WC gives Ga<sub>2</sub>TiZn in P4/mmm, tetragonal (constrained to the MgTiGa<sub>2</sub> lattice) a Debye characteristic temperature from elastic data of 370.8 K.
DFT-r2SCAN gives MgIrRuCoC in Pmmm a Debye characteristic temperature from elastic data of 521.4 K.
DFT-PBEsol gives ordered Cd<sub>0.8</sub>Zn<sub>0.2</sub>S<sub>0.2</sub>Te<sub>0.8</sub> in R3m, rhombohedral a Debye characteristic temperature from elastic data of 178.3 K.
DFT-PBEsol gives AuScO2 in R-3m a Debye characteristic temperature from elastic data of 319.8 K.
DFT-r2SCAN predicts that MgP2O6 in P-31m has a Debye characteristic temperature from elastic data of 910.8 K.
DFT-PBEsol predicts that Al<sub>2</sub>BaGa<sub>2</sub>O<sub>7</sub> in P6<sub>3</sub>/m, hexagonal (at 4.5 gigapascals) has a Debye characteristic temperature from elastic data of 564.1 K.
DFT-PBEsol gives La<sub>2</sub>O<sub>6</sub>SnSr in R-3, rhombohedral a Debye characteristic temperature from elastic data of 369.4 K.
DFT-PBEsol predicts that BaHfP<sub>2</sub> in R-3m, rhombohedral has a Debye characteristic temperature from elastic data of 302.3 K.
PET-OMat-S (machine-learned potential) gives AlMg<sub>2</sub>Zn in Amm2, orthorhombic a Debye characteristic temperature from elastic data of 317.1 K.
HISS predicts that At<sub>2</sub>Hg in I-42d, tetragonal has a Debye characteristic temperature from elastic data of 68.95 K.
DFT-r2SCAN predicts that Mg5Cd in Amm2 (on the lattice of Mg5In) has a Debye characteristic temperature from elastic data of 314.8 K.
MACE-MPA-0 (machine-learned potential) predicts that Sc3GaO in C2/c has a Debye characteristic temperature from elastic data of 364.7 K.